When a surface N atom (bonded to 5 Ti, and to C of the adsorbate; 0.3 Å below the adsorbate-free surface's top heavy atom) beside reacted CF (split into C (on N and Ti) and F (on Ti)) on TiN(100) (clean surface) (surface concentration Γ = 0.86 nm⁻²) is calculated with r2SCAN+rVV10 (remark: other products may be lower), the shortest N–Ti bond length is 1.90 Å, the largest bond length d(N–Ti) is 2.17 Å and the bond length between surface N and adsorbate C is 1.32 Å.